Simulation summary

compound; space group; theory; result
AlTa2O6; P4_2/mnm; r2SCAN; "average QTAIM atomic volume of Al 3.2 Å3; average QTAIM atomic volume of Ta 9.6 Å3; average QTAIM atomic volume of O 12.3 Å3"
Zr4PtN2; Cmcm; r2SCAN; "average QTAIM atomic volume of Zr 14.0 Å3; average QTAIM atomic volume of Pt 27.9 Å3; average QTAIM atomic volume of N 13.2 Å3"
Y5Ru2; C2/c; r2SCAN; "average QTAIM atomic volume of Y 20.7 Å3; average QTAIM atomic volume of Ru 39.4 Å3"
Y2Al2Ge3; C2/m; r2SCAN; "average QTAIM atomic volume of Y 16.4 Å3; average QTAIM atomic volume of Al 9.6 Å3; average QTAIM atomic volume of Ge 32.4 Å3"
Am4Zr3O12; P-1; r2SCAN; "average QTAIM atomic volume of Am 17.6 Å3; average QTAIM atomic volume of Zr 10.6 Å3; average QTAIM atomic volume of O 13.9 Å3"
K2VP2S7; C2/m; r2SCAN+rVV10; "average QTAIM atomic volume of K 21.6 Å3; average QTAIM atomic volume of V 10.0 Å3; average QTAIM atomic volume of P 10.5 Å3; average QTAIM atomic volume of S 30.7 Å3"
VMoPt2; P4/mmm; r2SCAN; "average QTAIM atomic volume of V 9.6 Å3; average QTAIM atomic volume of Mo 13.8 Å3; average QTAIM atomic volume of Pt 17.7 Å3"
La3AlCrS7; P6_3; r2SCAN; "average QTAIM atomic volume of La 20.9 Å3; average QTAIM atomic volume of Al 4.9 Å3; average QTAIM atomic volume of Cr 10.7 Å3; average QTAIM atomic volume of S 28.0 Å3"